Computed values

crystal	system	theory	remark	solute-induced change in the work of separation per solute atom in the Rice-Wang model, lowest-energy site on either fracture surface (negative = embrittling) [eV]
B at the Σ3 (112)[1-10] symmetric tilt grain boundary of bcc Mo	one solute atom per 0.73 nm²	GGA-PBEsol	only its sign in r2SCAN was checked against measurements	-0.92
Zr in fcc Cu at the Σ = 11 symmetric tilt boundary, GB plane (113), rotation axis [1-10]	one solute atom per 0.85 nm²	RPBE	only its sign in r2SCAN was checked against measurements	0.10